HSE06 on r²SCAN geometries run on amorphous In-Ga-O with In:Ga = 1:5, O atom (bonded to 1 In and 2 Ga; 3.17 Å from the defect) at an O vacancy holding two H (charge 0; as two H on metals; the missing O was bonded to 1 In and 2 Ga; nearest metals Ga at 2.0 Å, In at 2.0 Å, Ga at 2.4 Å, Ga at 3.0 Å and Ga at 3.2 Å) (remark: such values missed their lab check; a learned potential made the glass) finished: ¹⁷O NMR quadrupolar coupling parameter C_Q = 3.12 MHz
DFT-r2SCAN run on amorphous Ga-Zn-O with Ga:Zn = 1:1, O atom (bonded to 2 Ga and 2 Zn at 1.89 to 2.28 Å) (the higher in coupling of 2 such), defect-free quenched configuration #4 (remark: such values missed their lab check; a learned potential made the glass) finished: ¹⁷O NMR quadrupolar coupling parameter C_Q = 4.09 MHz, asymmetry parameter η of the electric field gradient tensor = 0.72